Calculated properties

| Formula | Symmetry | Functional | Volume [Å³ per atom] |
|---|---|---|---|
| LaAl3C3 | P6_3/mmc, #194 | r²SCAN | 13.4 |
| CeY2Nb3O12 | C2/c, #15 | r²SCAN | 12.7 |
| Sc2NiAs | Amm2, #38 | r²SCAN | 17.6 |
| Cd6SnSe8 | F-43m, #216 | r2SCAN+rVV10 | 28.3 |
| Ca9Sb2(BO3)3As | P63/mmc | r²SCAN | 17.8 |
| CaCdO2 | I4_1/amd, #141 | r²SCAN | 13.3 |
| NiMnF8 | C2/m | r2SCAN+rVV10 | 11.2 |
| ordered In0.5Ga0.5S | I4/mcm, #140 | r²SCAN | 23.5 |